DFT results

trigonal Sn3SeTe2 (space group P-3m1, no. 164), P atom occupying a Se lattice site, -0.75% biaxial strain in the (0001) plane (cubic {111}), 1 in 4 substituted by DFT (PBE) => ΔE_sub 0.95 eV
Hg2AsI (space group R3m), sheet, 3 layers by PBE+D3(BJ) (remark: doubtful) => ionisation energy 3.72 eV
Sr2Ag2AsPb (space group P-6m2), (11-20) surface, 4.7 Å film by PBE+D3(BJ) => electronic density of states near the Fermi level (within about 0.2 eV) 0.960 states/eV per atom
monoclinic HfSi2N4 (space group Pm, no. 6), neutral N-site vacancy (site 2 of 8), 28 atoms per supercell by DFT (PBE) (remark: doubtful: the moment doesn't fit the electron count, so bands are partly filled on this k-mesh) => net μ_spin per cell 0.875 μB, maximum local spin moment 0.198 μB
trigonal Cd3S2Se (space group P3m1, no. 156), As atom occupying a S lattice site (site 2 of 2), substitution level 1/8 by BLYP (remark: doubtful: the moment doesn't fit the electron count, so bands are partly filled on this k-mesh) => net μ_spin per cell 0.788 μB, maximum local spin moment 0.220 μB
PbSnSSe (space group R3m), (11-20) surface, 10.5 Å film by rVV10 => conduction band minimum below the vacuum level 4.04 eV
1T-HfSe2 (space group P-3m1), sheet, 1 layer by DFT (LDA) => ΔH_f -1.27 eV atom⁻¹
tetragonal SnRuSr2O6 (space group I4/m, no. 87) by MACE-MPA-0 (machine-learned potential) => V/N 13.2 A^3/atom
cubic InN by DFT (PBEsol) => lattice parameter a 4.989 Å, crystallographic density D_x 6.891 g cm⁻³, average nearest-neighbor distance 2.160 Å, shortest nearest-neighbor distance 2.160 Å [observed: a = 4.98 Å (cubic, 300 K), density 6.97 g/cm³ (cubic, X-ray)]
rhombohedral CdPb3Te4 (space group R-3m, no. 166), Sb atom occupying a Cd lattice site, substitution level 1/4 by DFT (PBEsol) => calculated largest gap near E_F 0.329 eV, calculated electronic gap between occupied and empty levels 0.000 eV
WMoS4 (space group P-3m1), neutral S vacancy (site 3 of 4), 36-atom cell, from the pure elements by MACE-MPA-0 (machine-learned potential) (remark: doubtful: it includes the strain energy of another functional's geometry) => formation enthalpy 2.43 eV
tetragonal AgThPO(100) slab (space group P4/nmm, no. 129), 5.9 Å thick film by DFT (r2SCAN) => electronic density of states near the Fermi level (within about 0.2 eV) 0.187 states/eV per atom